Task: estimate the SevenNet-l3i5 (machine-learned potential) result for TaVTiC3 (space group Imm2, #44).
Answer: volume per atom 10.2 A^3/atom

Q: What does BEEF-vdW give for CdMgSSe (space group Pmm2, #25) (+1.6% (010) biaxial strain)?
A: The volume per atom is 27.2 A^3/atom.

Task: estimate the PBEsol result for Zn2MgS3 (space group P3m1, #156).
Answer: volume per atom 20.3 A^3/atom

Q: What does MACE-MPA-0 (machine-learned potential) give for AgPdO2 (space group Pmmm, #47) (-1% (001) biaxial strain)?
A: The volume per atom is 13.8 A^3/atom.

Task: estimate the PBEsol result for PtTa (space group Pmma, #51) (uniaxial [001] strain of -1%).
Answer: volume per atom 15.9 A^3/atom

Task: estimate the PBEsol result for CuAg2W (space group P4/mmm, #123).
Answer: volume per atom 14.9 A^3/atom

Task: estimate the TM result for Mo2TaSiC4 (space group P3m1, #156).
Answer: volume per atom 12.1 A^3/atom

Task: estimate the r2SCAN+D3(BJ)-ATM result for AcMgGeBr (space group R-3m, #166) (0.5 GPa).
Answer: volume per atom 30.2 A^3/atom

Q: What does PBEsol give for TaMn4Pt (space group F-43m)?
A: The volume per atom is 12.2 A^3/atom.

Q: What does r2SCAN give for CuBC4N4 (space group P-43m, #215) (-2.4% (001) biaxial strain)?
A: The volume per atom is 15.5 A^3/atom.

Task: estimate the GFN1-xTB (tight binding) result for AlGa2As3 (space group Cmc21, #36).
Answer: volume per atom 23.2 A^3/atom

Q: What does r2SCAN give for Zn4Rh2GeSi (space group P-6m2, #187)?
A: The volume per atom is 14.8 A^3/atom.